otherwise clean Si(001)-2×1, with one Ga atom as the first atom's partner in its dimer, reaction H* + H* → H2(g) (recombinative desorption) at neighbouring atoms of two dimers in one row (Si-H and Si-H), 2.36 nm² cell by r²SCAN+rVV10 (remark: not checked against measurements; a bare dimer is flat rather than buckled in some state; includes a rearrangement after desorption) => desorption energy of the volatile product -0.06 eV
α-cristobalite SiO2(101) with 4.9 ≡Si-OH per nm² (one OH per surface Si bearing it), etch step (*NH)2(*O)SiF + HF(g) + H2O(g) → (*NH)(*O)SiF2···*NH2 + H2O(g) (HF adding across the Si-N back bond, with H2O as the proton's relay; NH in place of two of the site's O neighbours), 1.63 nm² surface cell by ωB97M-V//r²SCAN+rVV10 with a CCSD(T) cluster correction (remark: not checked against measurements; a better way to the gas may need less) => energy to desorb the gaseous product 0.53 eV
hydrogen-covered germanium (001)-2×1 surface with its in-plane lattice parameter changed by +1.5%, reaction H* + H* → H2(g) (recombinative desorption; both atoms leave one Ge atom) with both atoms from the first of two neighbouring top atoms that aren't dimerised (GeH-H and GeH-H), 2.64 nm² surface cell by ωB97M-V//r²SCAN+rVV10 (remark: not checked against measurements; includes a rearrangement after desorption) => desorption energy of the volatile product -0.01 eV
hydroxylated alpha-Al2O3 (0001) surface with 15.3 bridging OH groups per square nanometre, reaction O-H* + Ru(EtCp)2 → O-Ru(EtCp)* + EtCpH (first ligand exchange), 1.37 nm² surface cell by r²SCAN+rVV10 (remark: not checked against measurements; includes a rearrangement after desorption) => desorption energy of the volatile product -0.69 eV
Si(100)(2×1)-H, one H atop each dimer atom, etch step (*Si)SiI3 + I(g) → *Si• + SiI4(g) (I• breaking the last Si-Si back bond; once the site has reacted with 2 HI), 1.18 nm² surface cell by RPBE//r²SCAN+rVV10 (remark: not checked against measurements; its electronic state is in doubt; other bonds change too) => energy to desorb the gaseous product -0.30 eV
aminated monoclinic HfO2(001) with bridging NH2 at 3.8 per nm² and bridging OH at 3.8 per nm², etch step *Hf + *NH2 + HF(g) → *Hf-F + NH3(g) (HF turning NH2 into NH3), 1.06 nm² surface cell by rev-vdW-DF2//r²SCAN+rVV10 (remark: not checked against measurements; a better way to the gas may need less; the surface is metastable, as it has a lower form) => energy to desorb the gaseous product 1.07 eV
Si0.5Ge0.5(100)-(2×1), with one H on each dimer atom, etch step (*Ge)2(*SiH)GeH + Br(g) → (*Ge)2(*SiH)Ge• + HBr(g) (Br• taking H), 1.22 nm² cell by r²SCAN+rVV10 (remark: not checked against measurements; one random arrangement of the alloy) => E_des of the gaseous product 0.28 eV
β-Si3N4(0001) with mixed NH2 (6.0 per nm²) and NH (6.0 per nm²) termination, reaction N-H* + SiH3(NSi2H6) → N-SiH2(NSi2H6)* + H2 (first ligand exchange), 1.50 nm² surface cell by ωB97M-V//r²SCAN+rVV10 with a CCSD(T) cluster correction (remark: not checked against measurements; includes a rearrangement after desorption) => desorption energy of the volatile product -0.06 eV
H/GaN(0001) (adsorbed H outside the reacting site, 1 Al atom in the nearest like top-layer site not bonded to it), reaction NH3(g) + CH3* → NH2* + CH4(g) (exchange with a surface group; the molecule's H atom bonds to the surface group's C atom, and the rest of the molecule stays on the surface) at a surface Ga atom, θ_H = 0.75 ML, neighbouring Ga site occupied by H, cell area 1.05 nm² by RPBE//r²SCAN+rVV10 (remark: not checked against measurements; includes a rearrangement after desorption) => desorption energy of the volatile product -0.66 eV
a-InGaZnO4 with 6.9 OH/nm², reaction O-H* + O-BCl2* → (O)2BCl* + HCl (later ligand exchange; following O-H* + BCl3 → O-BCl2* + HCl; the grafted B is bonded to one O and one OH of the surface), 1.16 nm² surface cell by rev-vdW-DF2//r²SCAN+rVV10 (remark: not checked against measurements; one patch of a glass that a learned potential made) => desorption energy of the volatile product 0.46 eV
Nb(110) bearing 0.8 terrace Br per nm², etch step *Nb + *Br → NbBr(g) (the Nb is an adatom, and takes Br from the terrace), 1.23 nm² surface cell by RPBE//r²SCAN+rVV10 (remark: not checked against measurements; its electronic state is in doubt; the open-shell product is less sure) => energy to desorb the gaseous product 4.74 eV
NiAl(110) with 6.5 Cl per nm² on its terrace, etch step *NiCl + *Cl → NiCl2(g) (the Ni is an adatom, and takes Cl from the terrace), 0.92 nm² cell by rev-vdW-DF2//r²SCAN+rVV10 (remark: not checked against measurements; a structure isn't fully relaxed; the open-shell product is less sure) => energy to desorb the gaseous product 2.96 eV, energy to desorb the gaseous product from its lowest-energy adsorbed form found 3.10 eV
AlN(10-10), with one NH2 on each top Al and one H on each top N, reaction N-H* + AlMe3 → N-AlMe2* + CH4 (first ligand exchange), 0.93 nm² cell by r²SCAN+rVV10 (remark: not checked against measurements; includes a rearrangement after desorption; other bonds change too) => desorption energy of the volatile product -0.05 eV
Ir(111) with 8.8 F per nm² on its terrace, etch step *IrF4 + *F → IrF5(g) (the Ir is an adatom, and takes F from the terrace), 1.02 nm² cell by rev-vdW-DF2//r²SCAN+rVV10 (remark: not checked against measurements; its electronic state is in doubt; the open-shell product is less sure) => energy to desorb the gaseous product 2.90 eV
GaN(000-1):H, reaction Mg(C5H5)2(g) + H* → MgC5H5* + C5H6(g) (exchange with a surface group; the molecule's C atom bonds to the surface group's H atom, and the rest of the molecule stays on the surface) at a surface N atom, three-quarters of the surface atoms H-terminated, A = 1.05 nm² per cell by rev-vdW-DF2//r²SCAN+rVV10 (remark: not checked against measurements; includes a rearrangement after desorption) => desorption energy of the volatile product -0.37 eV
otherwise adsorbate-free Si(001)-(2×1), reaction H* + H* → H2(g) (recombinative desorption) at neighbouring atoms of two dimers in one row (Si-H and Sn-H), 2.36 nm² surface cell by r²SCAN+rVV10 (remark: not checked against measurements; a state with two lone dangling bonds may have a lower, spin-polarized form; includes a rearrangement after desorption) => desorption energy of the volatile product -0.17 eV